Computed values

compound, space group, system, functional, phonon frequency below which 50% of the heat is carried [cm⁻¹], phonon frequency below which 90% of the heat is carried [cm⁻¹]
monoclinic Ca4Te2SeS, P2/m, at a temperature of 600 K, r2SCAN+rVV10, 43, 112